With r2SCAN+rVV10, we obtain for GaCl3 adsorbed on bare β-Ga2O3(010) (coverage 0.73 per nm², intact) (remark: not checked against measurements; counts from the monomer, though the vapour can be largely dimers; the surface is metastable, as it has a lower form; at best metastable, as a reacted form is lower in r2SCAN+rVV10) an E_slab+ads − E_slab − E_ads,free of -2.91 eV. With HSE06 on r2SCAN geometries, we obtain for a Ga atom (bonded to 4 O at 1.80 to 1.91 Å) in amorphous InGaZnO4 (defect-free, quenched sample 8) (remark: such values missed their lab check; a learned potential made the glass; the sign means little, as η is near 1) a C_Q (e²qQ/h) of ⁷¹Ga of -17.0 MHz.